First-principles data

Sc5Pd4Al (P4/mmm)
functional: MACE-MPA-0 (machine-learned potential)
lowest zone-center optical phonon frequency (negative if imaginary): 51.08 1/cm

BaLaAuTe3 (P2_1/m), Va_Te^{×} center (next to 2 Ba and 3 La), 24-atom cell, chemical potentials of the pure elements
functional: DFT-PBEsol
remark: doubtful
defect formation energy: 3.6 eV

TaWSSe3 (P-6m2), V substituting for Ta, 1 in 6
functional: r²SCAN+rVV10
near-Fermi-level density of states (DOS, window half-width ≈ 0.4 eV): 0.237 states/eV per atom
electron spin polarization in an energy window around E_F: -24.75 %
cell spin magnetic moment: 4.828 μ_B
largest local spin magnetic moment μ_spin: 1.570 μ_B

LaBiPbSnO6 (R3)
functional: DFT-PBEsol
remark: doubtful: the cell and its end members may not have kept one structure
E_mix (ref. La2PbSnO6 and Bi2PbSnO6, both R3): 4.781 meV/atom

ErPb15S16 (Im-3m)
functional: DFT-PBEsol
largest local spin magnetic moment μ_spin: 2.421 μ_B

Ti3Cu4Si2 (P-62m), Va_Ti^{×} center, supercell of 27 atoms
functional: hybrid DFT (HSE06)
near-Fermi-level density of states (DOS, window half-width ≈ 0.4 eV): 0.374 states/eV per atom

La2ScPd4Si3 (P-4m2)
functional: DFT-PBEsol
near-Fermi-level density of states (DOS, window half-width ≈ 0.4 eV): 0.648 states/eV per atom

Ti3Ir2RhIn3 (P-62m)
functional: PET-MAD-S 1.6 (machine-learned potential)
Hill-averaged shear modulus G_H: 47.18 GPa
Young's modulus E in the Hill approximation: 128.0 GPa
elastic modulus C11: 234.5 GPa
elastic modulus C12: 178.9 GPa
elastic modulus C13: 85.20 GPa
elastic modulus C33: 201.2 GPa

Pt2NiCu5 (R3m), (11-20) face, 6.6 Å thick
functional: DFT (r2SCAN)
remark: doubtful
electron spin polarization in an energy window around E_F: -14.01 %

Ti3Pd2 (P4/mmm), (110) face, 6.0 Å thick
functional: hybrid DFT (HSE06)
remark: doubtful: it includes the strain energy of another functional's geometry
γ_surf: 1.7 J m⁻²

Ca5Pd4Ag (P4/mmm), (101) surface, 13.7 Å film
functional: optB88-vdW
remark: doubtful: it includes the strain energy of another functional's geometry
γ_surf: 1.3 J m⁻²

AuSb (Fm-3m), (110) face, 10.0 Å thick
functional: hybrid DFT (HSE06)
remark: doubtful: it includes the strain energy of another functional's geometry
γ_surf: 0.6 J m⁻²

Sr2Zr3O8 (C2/m)
functional: r²SCAN+D3(BJ)
orientationally averaged effective hole mass (harmonic average): 2.223 m_0

AuCu2Zn (P4/mmm), neutral Cu vacancy, 32-atom cell, from the pure elements
functional: r²SCAN+SOC
defect formation energy: 0.6 eV

Y2Se3 (yttrium sesquiselenide) (R-3c), (10-11) face, 11.7 Å thick
functional: MACE-MPA-0 (machine-learned potential)
γ_surf: 0.7 J m⁻²

CdBiSb (P1), Va_Cd^{×} center (site 2 of 2), supercell of 36 atoms
functional: DFT (r2SCAN)
near-Fermi-level density of states (DOS, window half-width ≈ 0.4 eV): 0.355 states/eV per atom